AuCa2Pd in Fm-3m, +1% biaxial strain in the (110) plane, other dimensions held | r²SCAN | lowest optical phonon at the zone centre (negative if imaginary) 47.99 cm⁻¹
CaIn2O6Sn in R3, at 6 GPa | GGA-PBEsol | lowest optical phonon at the zone centre (negative if imaginary) 134.6 cm⁻¹
ferroelectric LiNbO3 in R3c, -1% biaxial strain in the (11-20) plane | HSE | lowest optical phonon at the zone centre (negative if imaginary) 154.2 cm⁻¹
SnPtS2Se2 in C2/m, -0.8% uniaxial strain along [001] | HSE06+D3(BJ) | lowest optical phonon at the zone centre (negative if imaginary) 87.07 cm⁻¹
Pb2SeTe in Pmm2, +2.4% uniaxial strain along [010] | r²SCAN | lowest optical phonon at the zone centre (negative if imaginary) -59.71 cm⁻¹
Mg4PdRh in P4/mmm | HSE | lowest optical phonon at the zone centre (negative if imaginary) 62.71 cm⁻¹
AlInGa2N2As2 in Pm, +4.5% biaxial strain in the (001) plane | GGA-PBEsol | lowest optical phonon at the zone centre (negative if imaginary) 78.14 cm⁻¹
OV2 in P-3m1, on the lattice of Ti2O | GGA-PBEsol | lowest optical phonon at the zone centre (negative if imaginary) -76.68 cm⁻¹
AgCsF6Hf in P312 | r²SCAN | lowest optical phonon at the zone centre (negative if imaginary) 18.93 cm⁻¹
trirutile zinc tantalate, -3% uniaxial strain along [001] | r²SCAN | lowest optical phonon at the zone centre (negative if imaginary) 27.00 cm⁻¹ | mean electronic relative permittivity 5.061 | long-wavelength refractive index (mean over directions) 2.250 | birefringence (extraordinary less ordinary index) 0.061
delafossite CuO2Sc in R-3m | optB88-vdW | lowest optical phonon at the zone centre (negative if imaginary) 122.8 cm⁻¹
AsGaInN in P3m1 | r²SCAN | lowest optical phonon at the zone centre (negative if imaginary) 34.48 cm⁻¹
AgAuSn2 in P4/mmm | HSEsol | lowest optical phonon at the zone centre (negative if imaginary) 23.12 cm⁻¹
Sr2AgO2I in R-3m | r²SCAN | lowest optical phonon at the zone centre (negative if imaginary) 53.40 cm⁻¹ | mean lattice thermal conductivity at 300 K 4.146 W/(m K) | lattice thermal conductivity across the c axis at 300 K 4.532 W/(m K) | lattice thermal conductivity along the c axis at 300 K 3.372 W/(m K) | mean lattice thermal conductivity at 300 K with a single isotope of each element 4.168 W/(m K)
Ge2NiYZn in I-4m2 | r²SCAN | lowest optical phonon at the zone centre (negative if imaginary) 52.63 cm⁻¹
AsB2K6P3 in P1 | GGA-PBEsol | lowest optical phonon at the zone centre (negative if imaginary) 64.29 cm⁻¹ | mean electronic relative permittivity 4.569 | long-wavelength refractive index (mean over directions) 2.138